{"compound": "As2Co2Y", "space_group": "No. 139", "method": "DFT-r2SCAN", "remark": "without LO-TO splitting", "highest Γ-point phonon frequency [1/cm]": 292}
{"compound": "Pt8SeS7", "space_group": "P1", "method": "GFN1-xTB (tight binding)", "mean atomic volume [Å^3/atom]": 18.0}